Calculated properties

Crystal, Space group, System, Method, Result
tetragonal cadmium diphosphide, -, C(P) defect, "the study of a defect (r2SCAN, against HSE06's band edges)", "formation energy of the defect with the Fermi level at mid-gap, under growth conditions that favour it 2.13 eV"
half-Heusler LiMgBi, -, -, r2SCAN, ΔEf -0.5 eV atom⁻¹
tetragonal Be₂GeSiN₄, I4̄, -, r2SCAN, donor level depth EC − ED (hydrogenic model) 80.9 meV; effective Bohr radius of a hydrogenic donor 10.1 Å; static dielectric constant for point-charge screening 8.8
tetragonal Hf₂SiAs₃, P4̄m2, -, r2SCAN+rVV10, ΔEf -0.8 eV atom⁻¹
TiFeSb, F-43m, -, r2SCAN, volume 18 Å3/atom
monoclinic SbSe₂, C2/m, -, r2SCAN+D4, net magnetization 0.0 μB/atom
Ca2PtN2, I4/mmm, -, r2SCAN+rVV10, ΔEf -0.9 eV atom⁻¹
orthorhombic PdZnIn, Cmcm, -, r2SCAN, ΔEf -0.4 eV atom⁻¹